Computed values

RPBE on rescaled PBEsol geometries predicts that adsorbed Br* on the (111) facet of Cu (copper) (Fm-3m) (step-bound Br* with 2 Cu of the edge row in its first shell, 1 Br* per 7.6 Å of close-packed B step (triangular microfacet), unreconstructed vicinal (332), 11.7 Å terraces) (remark: not checked against measurements) has a ΔE vs. lowest-energy terrace site of -0.30 eV. r2SCAN+rVV10 on rescaled PBEsol geometries predicts that adsorbed H* on the (111) facet of Co (cobalt metal) (Fm-3m) (H adsorbed in a threefold fcc hollow at the close-packed B step (triangular microfacet), coordinated to 2 edge and 1 terrace Co, one adsorbate every 7.3 Å along the step, unreconstructed stepped (332) with 11.3 Å wide terraces) (remark: not checked against measurements) has a ΔE vs. lowest-energy terrace site of -0.02 eV. RPBE on rescaled PBEsol geometries predicts that adsorbed H* on the (110) facet of RuAl (ruthenium monoaluminide) (Pm-3m) (unreconstructed vicinal (5 4 -1), [1-11] step edges, 10.9 Å wide terraces, linear coverage of one H per 10.3 Å of step, step site with 1 foot Ru and 1 edge Ru neighbours) (remark: not checked against measurements) has a ΔE vs. lowest-energy terrace site of 0.13 eV. PBEsol gives adsorbed Br* on the (0001) facet of Ru (ruthenium metal) (P6<sub>3</sub>/mmc) (unreconstructed vicinal (01-19) surface with alternating A and B steps, mean terrace width 10.5 Å, Br in an fcc site at the close-packed B step (triangular microfacet), bound to 2 step-edge and 1 terrace Ru atoms, one Br per 8.1 Å of step length) (remark: not checked against measurements) a ΔE vs. lowest-energy terrace site of -0.22 eV.